Crystal & Space group & Method & Result \\
\hline
Na3Tl3MnCl8 & R-3m & r²SCAN+U+rVV10 & electron density-of-states effective mass 0.62 mₑ; conduction band effective density of states Nc at 300 K 1.2e+19 cm^-3; E(next same-spin CB) − E(lowest CB) 0.46 eV; hole effective mass 1.7 mₑ; effective hole mass for density of states calculations 2.3 mₑ; valence-band effective DOS at 300 K 8.6e+19 cm^-3 \\
MgZn2Al & P4/mmm & DFT-r2SCAN & Re(ε) at 633 nm -34; ε2 at 633 nm 33 \\
SrCu4Bi & F-43m & DFT-r2SCAN & Sr-4d N(EF) per eV per Sr atom 0.14; Cu-3d N(EF) per eV per Cu atom 0.046; Bi-6s N(EF) per eV per Bi atom 0.080; Bi-6p N(EF) per eV per Bi atom 0.37 \\
Ba2La2CoTe2O12 & R-3 & DFT-HSE06 & calculated band gap 4.01 eV \\
LiMo6Cl13 & P-1 & r²SCAN+U & electron density-of-states effective mass 22 mₑ; conduction band effective density of states Nc at 300 K 2.6e+21 cm^-3; gap to the next-higher conduction band 0.02 eV; hole effective mass 24 mₑ; effective hole mass for density of states calculations 14 mₑ; valence-band effective DOS at 300 K 1.4e+21 cm^-3 \\
C14H10CuN4O6S2 & P-1 & r²SCAN+rVV10 & copper 3d occupation number per atom 9.2; Cu 3d-band center vs. VBM (occupied states) -1.87 eV; carbon 2p occupation number per atom 2.7; C 2p-band center vs. VBM (occupied states) -5.45 eV; oxygen 2p occupation number per atom 4.8; O 2p-band center vs. VBM (occupied states) -4.07 eV \\
Cd5MnBr12 & C2/m & r²SCAN+U+rVV10 & avg. spin mag. moment per Mn (own + induced) 5 Bohr magnetons \\
RbK2AsCl6 & R3 & r²SCAN+rVV10 shifted to the HSE06 gap & direct absorption onset at α = 1 μm⁻¹ 4.59 eV; calculated absorption onset relative to the band gap 0.03 eV; direct absorption onset at α = 10 μm⁻¹ 4.64 eV; direct absorption coefficient at 589 nm 0.00 per μm; ideal solar cell efficiency η (thickness L = 0.5 μm, direct absorption) 0.0 % \\
YScCu2As4 & P4mm & DFT-r2SCAN & resistivity–mean free path product along the worst axis 194 ×10⁻¹⁶ Ω m² \\
Sc3TiAs4 & Cmmm & DFT-r2SCAN & imaginary part of the interband dielectric function at 3 eV 13; imaginary part of the interband dielectric function at 5 eV 9.2 \\
Ca3Au4Sn & R-3m & DFT-r2SCAN & bulk elastic modulus 62 GPa \\
BaCr2(SeO3)4 & P-1 & r²SCAN+U & stiffness matrix element C44 35.4 GPa; stiffness matrix element C55 32.9 GPa; stiffness matrix element C66 31.9 GPa; stiffness matrix element C14 -1.6 GPa; stiffness matrix element C15 1.0 GPa; stiffness matrix element C16 10.3 GPa \\